First-principles data

r2SCAN gives the (311) surface of NaAu (sodium auride) (space group Fm3̄m) (remark: may be polar) a surface energy of 0.36 J/m2. r2SCAN+rVV10 predicts that ZrSn₂Se₄ (space group R3̄m) has an energy of formation of -0.89 eV/atom. r2SCAN+U predicts that Ba4SrFeW2O12 (space group P2/m) has a shear modulus of 49 GPa and a Young's modulus of 130 GPa. Boltzmann equation in PET-MAD, on a structure that the potential relaxed and DFT didn't, with Cs's mass set to 85.5 gives Cs₃YBi₂ (space group Ibam) (temperature: 300, mass of: Cs, mass: 85.5) a mean lattice thermal conductivity at 300 K by the Boltzmann equation in a learned potential, with one element's mass changed of 0.35 W/(m K), a lattice thermal conductivity in its best direction at 300 K by the Boltzmann equation in a learned potential, with one element's mass changed of 0.59 W/(m K), a lattice thermal conductivity in its worst direction at 300 K by the Boltzmann equation in a learned potential, with one element's mass changed of 0.22 W/(m K), a ratio of the best direction's lattice thermal conductivity to the worst's at 300 K by the Boltzmann equation in a learned potential, with one element's mass changed of 2.75, a mean lattice thermal conductivity with one isotope of each element at 300 K by the Boltzmann equation in a learned potential, with one element's mass changed of 0.35 W/(m K) and a mean width of the phonons, as a share of their frequency, at 300 K by the Boltzmann equation in a learned potential, with one element's mass changed of 5.25 %. PBEsol predicts that La₂ZnSiO₆ (space group P1̄) has a calculated band gap of 3.54 eV. Boltzmann equation in r2SCAN, with Hf's mass set to 48.6 gives Mg₆HfV₂O₁₀ (space group P2₁/m) (temperature: 300, mass of: Hf, mass: 48.6) (remark: without scattering by spins) a lattice thermal conductivity along b at 300 K by the Boltzmann equation in r2SCAN, with one element's mass changed of 16.22 W/(m K) and a lattice thermal conductivity along c at 300 K by the Boltzmann equation in r2SCAN, with one element's mass changed of 4.71 W/(m K). HSE06 gives CdZn(CN₂)₂ (space group I4̄2d) a calculated band gap of 3.70 eV. r2SCAN gives AgAu₄I₅ (space group C2) a shear modulus of 4 GPa and a Young's modulus of 11 GPa. HSE06 gives MgCdGe₂P₄ (space group I4̄) a lattice thermal conductivity in its best direction at 300 K by the Boltzmann equation in HSE06 of 14.91 W/(m K). r2SCAN predicts that LiLa₂O₂(AsO₄) (space group P1̄) (temperature: 300) has a lattice thermal conductivity along c at 300 K by the Boltzmann equation in r2SCAN of 3.15 W/(m K). r2SCAN+rVV10 predicts that pyrite-type manganese ditelluride has a density of 6.28 g/cm³, an energy above competing phases of -17 meV/atom and a cohesive energy of 3.23 eV/atom. When it is measured, the density is 6.15 g/cm³ (from lattice constant). r2SCAN gives SiBCP (space group P3m1) a density of 3.03 g/cm³, an energy above competing phases of 136 meV/atom and a cohesive energy of 5.71 eV/atom. r2SCAN predicts that SmNiB₄ (space group I4/mmm) has an energy of formation of -0.62 eV/atom. r2SCAN gives Mn₅Fe₂H₁₃ (space group P3̄1c) a net moment of 0.00 μB/atom. r2SCAN predicts that LaVO₄ (lanthanum vanadate) (space group I4₁/a) has a density of 5.22 g/cm³ and a cohesive energy of 6.60 eV/atom. r2SCAN+U gives Y₄Ni₃ZrO₁₄ (space group Pmna) a share of the heat-carrying phonons' scattering that is by four-phonon collisions at 300 K by the Boltzmann equation in r2SCAN+U of 13.8 %.